Ba₂CoVO₆ in Fm3̄m, cubic was studied in PET-OMat-S (machine-learned potential), where its C11 equals -822.4 GPa, its C12 equals 625.3 GPa, its C44 equals 99.93 GPa and its highest Gamma-point phonon wavenumber of the calculated cell equals 670.9 cm^-1. Substitutional Sc on the Nb site (next to 3 In, 12 Mn and 1 Nb) in Nb₃Mn₇FeIn in P3m1, trigonal (1 in 9) was studied in DFT (r2SCAN), where its cell parameter a equals 4.752 Å, its cell parameter along the c axis equals 7.958 Å, its mean dopant–neighbour distance over the 16 closest atoms equals 2.859 Å and its relative variation of the volume per atom equals 0.440 %.